A surface Al atom (bonded to 5 O, and to O of the adsorbate; 2.0 Å below the adsorbate-free surface's top heavy atom) beside intact adsorbed EtOH on amorphous Al2O3 with 7.2 OH per nm² (coverage 0.90 per nm²) was studied in r2SCAN+rVV10 (remark: one small patch, and a learned potential made the glass; the surface is metastable, as it has a lower form), where its minimum Al–O bond length equals 1.82 Å, its max. Al-O bond distance equals 2.08 Å and its substrate–adsorbate bond distance d(Al–O) equals 1.97 Å. An O atom (bonded to 2 Ga and 2 Zn; 2.43 Å from the defect) at interstitial H (charge -1; as a hydroxyl; nearest metals Ga at 2.4 Å, Zn at 2.4 Å, Zn at 2.7 Å, Zn at 3.1 Å and Zn at 3.2 Å) in amorphous Ga-Zn-O with Ga:Zn = 1:1 was studied in DFT-r2SCAN (remark: not checked against measurements; a learned potential made the glass; metals trap two of the electrons, and in HSE06 such forms are almost never as stable as charge +1; includes a lasting rearrangement of the glass; without the cell's charged background, about 0.2 eV higher per unit of positive charge; with the core hole its sign may differ), where its initial-state O 1s core-level shift (CLS) from the mean O binding energy in the defect-free film equals -0.05 eV and its change in the atom's initial-state O 1s binding energy on introducing the defect equals 0.08 eV. Within r2SCAN+rVV10, an isolated HfO2(011) slab of 5 cation layers cleaved from the bulk polar orthorhombic Pmn21 phase (indexed on a 3.4 × 5.1 × 3.8 Å cell, in-plane lattice relaxed, with areas as cut, bare, faces named by its polarization as cut) (remark: not checked against measurements; the film left that phase as it relaxed, and what it became depends on the search) is found to have a slab energy in excess of the bulk crystal divided by the total area of both surfaces of 1.071 J/m^2, an energy difference E − Em (m: bulk monoclinic P21/c phase) of 400.3 meV per cation and a vacuum level step across the film (positive-polarization side minus negative-polarization side) of 0.00 eV. Within DFT-r2SCAN, cleavage on the (10-11) plane of Ru [P63/mmc] (cut between atomic planes 1.71 Å apart) is found to have a traction at a rigid opening displacement of 1.05 Å of 34.0 GPa, a traction at a rigid opening displacement of 1.4 Å of 23.2 GPa, a traction at a rigid opening displacement of 1.9 Å of 12.3 GPa, a traction at a rigid opening displacement of 2.6 Å of 4.79 GPa and a traction at a rigid opening displacement of 3.6 Å of 1.16 GPa.